First-principles data

* In$_6$LuScO$_2$ (Fm$\bar{3}$m, No. 225): rev-vdW-DF2 density of states within about 0.2 eV of the Fermi level 0.785 states/eV per atom
* BaIrRhC$_2$ (I$\bar{4}$m2, No. 119), in the BaIrRhB$_2$ lattice: DFT-LDA density of states within about 0.2 eV of the Fermi level 0.338 states/eV per atom
* HfTaCd (P4/nmm, No. 129): LAK density of states within about 0.2 eV of the Fermi level 0.648 states/eV per atom
* Au$_2$ScF$_5$ (Immm, No. 71), P = 6 GPa: DFT-LDA density of states within about 0.2 eV of the Fermi level 0.303 states/eV per atom
* Ti$_4$WNi$_3$ (P4/mmm, No. 123): DFT-LDA density of states within about 0.2 eV of the Fermi level 1.182 states/eV per atom
* HfCrAg (P4/nmm), on the lattice of HfNbAg: r2SCAN meta-GGA density of states within about 0.2 eV of the Fermi level 0.781 states/eV per atom
* MoPt$_3$ (I4/mmm, No. 139): r2SCAN meta-GGA density of states within about 0.2 eV of the Fermi level 0.718 states/eV per atom, mean Fermi velocity 4.584 10⁵ m/s
* InAl$_3$Sb$_4$ (I4/mmm, No. 139): SCAN density of states within about 0.2 eV of the Fermi level 0.520 states/eV per atom
* La2SbAs (R-3m): HSE06 hybrid DFT density of states within about 0.2 eV of the Fermi level 0.077 states/eV per atom
* Ti$_4$NiPd (P4/mmm, No. 123): HSE06 hybrid DFT density of states within about 0.2 eV of the Fermi level 0.506 states/eV per atom
* RhPt$_2$ (P$\bar{3}$m1, No. 164): r2SCAN meta-GGA density of states within about 0.2 eV of the Fermi level 1.758 states/eV per atom, mean Fermi velocity 3.688 10⁵ m/s, shear modulus (Hill average) 89.64 GPa, Young's modulus (Hill average) 242.6 GPa, elastic constant C11 397.9 GPa, elastic constant C12 224.3 GPa
* Hf2Zr2N3 (I4/mmm), on the lattice of Hf2Nb2N3: optPBE-vdW density of states within about 0.2 eV of the Fermi level 0.491 states/eV per atom
* BaIrPdO$_6$ (P312, No. 149), (0001) biaxial strain, ε = -1.6%: BLYP density of states within about 0.2 eV of the Fermi level 0.317 states/eV per atom, spin polarisation near the Fermi level 15.57 %, largest spin moment on one atom 1.326 μB
* LaPd$_4$Zn (Cmmm, No. 65): r2SCAN meta-GGA density of states within about 0.2 eV of the Fermi level 0.324 states/eV per atom
* HfZrSe$_2$Te$_2$ (C2/m, No. 12), (100) biaxial strain, ε = -0.8%: HSE06+D3(BJ) density of states within about 0.2 eV of the Fermi level 0.099 states/eV per atom, energy relative to the unstrained cell 1.321 meV/atom, mean in-plane stress, positive in tension -0.951 GPa
* Zr$_3$ON (R$\bar{3}$, No. 148): DFT-LDA density of states within about 0.2 eV of the Fermi level 0.497 states/eV per atom